Calculated properties

When the neutral germanium vacancy (V_Ge) (site 3 of 3) in Si2CGe in P3m1 (36-atom cell, from the pure elements) is calculated with GGA-PBE (remark: doubtful), the E_f is -1.9 eV.
We ran r²SCAN+D3(BJ)-ATM on the neutral nitrogen vacancy (V_N) (site 4 of 8) in SnGe3Si2N8 in Pm (28-atom cell, from the pure elements) and found that its E_f is 4.3 eV.
When the neutral zirconium vacancy (V_Zr) in HfZr2CN2 in P-3m1 (24-atom cell, from the pure elements) is calculated with vdW-DF-C09 (remark: doubtful: it includes the strain energy of another functional's geometry), the E_f is 5.4 eV.
When a neutral W vacancy (3-fold site) in Ti3W3Al2C4 in P-3m1 (48-atom cell, from the pure elements) is calculated with r²SCAN, the E_f is 2.5 eV.
We ran PET-OMat-S (machine-learned potential) on the neutral gallium self-interstitial (Ga_i) in Li2GaAlGe2 in R3m (24-atom cell, from the pure elements) and found that its E_f is 1.6 eV.
When the neutral nitrogen vacancy (V_N) (site 4 of 6) in HfZrN2O in Cm (30-atom cell, from the pure elements) is calculated with LDA (remark: doubtful: it includes the strain energy of another functional's geometry), the E_f is 4.5 eV.
We ran PET-OMat-S (machine-learned potential) on a neutral calcium-on-sodium antisite defect (Ca_Na) in Na3CaYSe4 in P-43m (36-atom cell, from the pure elements) and found that its E_f is -0.7 eV.
When a neutral Zr-on-Fe antisite (9-fold site) in Zr3Fe4Sb2 in P31m (27-atom cell, from the pure elements) is calculated with GGA-PBEsol, the E_f is 1.9 eV.
We ran WC on the neutral mercury vacancy (V_Hg) in CdHgAsI in R3m (28-atom cell, from the pure elements) (remark: doubtful: it includes the strain energy of another functional's geometry) and found that its E_f is 1.0 eV.
When a neutral Si vacancy (site 3 of 4) in SnSi7 in P-4m2 (32-atom cell, Si-rich) is calculated with GGA-PBEsol (remark: doubtful: it includes the strain energy of another functional's geometry), the E_f is 3.5 eV.
We ran PET-OMat-S (machine-learned potential) on the neutral lithium vacancy (V_Li) (site 1 of 2) in Li2TaNbO6 in R3 (40-atom cell, from the pure elements) and found that its E_f is 4.2 eV.
We ran r²SCAN on the neutral arsenic self-interstitial (As_i) in In6PAs3Sb2 in P3m1 (36-atom cell, from the pure elements) (remark: doubtful) and found that its E_f is 0.4 eV.